Calculations on Cd1 Hg2 Se1 Te3 Zn1 in Pmm2 with SCAN (remark: doubtful: it includes the strain energy of another functional's geometry) yield an E_form of -0.3 eV/atom.
With LDA, we obtain for HfZrTi2S8 in P3m1 an E_form of -1.5 eV/atom.
With r2SCAN, we obtain for Br1 Cd2 Cl1 F4 Na2 in I4mm an E_form of -2.3 eV/atom.
Calculations on Al1 C1 La1 O1 in P63mc with LDA (remark: doubtful: it includes the strain energy of another functional's geometry) yield an E_form of -1.5 eV/atom.
With r2SCAN+SOC, we obtain for Ga4 In1 P5 in R3m an E_form of -0.5 eV/atom.
With rSCAN, we obtain for Ir3 Ru1 in Pmmm (remark: doubtful: it includes the strain energy of another functional's geometry) an E_form of 0.0 eV/atom.
With r2SCAN, we obtain for Ge2 Hf1 O8 Pb1 in Cmmm an E_form of -2.1 eV/atom.
With PET-OMat-S (machine-learned potential), we obtain for Zr2VRh in P4/mmm an E_form of -0.3 eV/atom.
With r2SCAN+D3(BJ)-ATM, we obtain for Al1 Ca1 In1 Se4 in I-4 (remark: doubtful: it includes the strain energy of another functional's geometry) an E_form of -1.2 eV/atom.
Calculations on MgAl2Te4 in I422 with PET-OMAD-S (machine-learned potential) yield an E_form of -0.4 eV/atom.
With HSE06, we obtain for Ag1 Cu2 Pd3 in P-3m1 an E_form of -0.1 eV/atom.
With r2SCAN+SOC, we obtain for Cd1 P2 Rb4 in R-3m an E_form of -0.4 eV/atom.
Calculations on Ti2 W7 in P-3m1 with MACE-MPA-0 (machine-learned potential) yield an E_form of -0.1 eV/atom.
With r2SCAN+rVV10, we obtain for TiRhZn in P4mm an E_form of -0.6 eV/atom.
Calculations on B1 Ga5 In1 Sb7 in R3m with r2SCAN yield an E_form of -0.1 eV/atom.
With MACE-MPA-0+D3(BJ) (machine-learned potential), we obtain for Be1 Cd3 Se4 in P-43m an E_form of -0.6 eV/atom.
With SCAN, we obtain for PtCu2In in P4/mmm an E_form of -0.3 eV/atom.
With PBEsol, we obtain for Au1 W5 in Cmmm an E_form of 0.3 eV/atom.
With HSE06, we obtain for Cd1 O4 Sc2 in R3m an E_form of -2.9 eV/atom.
Calculations on KNaPbHgCl6 in R3 with r2SCAN yield an E_form of -1.5 eV/atom.
Calculations on Co1 Ru1 Y4 in I422 with optB88-vdW yield an E_form of -0.3 eV/atom.
Calculations on Cr2 Rh9 W1 in P-3m1 with r2SCAN yield an E_form of -0.2 eV/atom.
With WC, we obtain for Au3 Ca1 Y2 in P4/mmm an E_form of -0.9 eV/atom.
With HSE06, we obtain for Cs1 Cu2 O4 Rb3 in Amm2 an E_form of -1.0 eV/atom.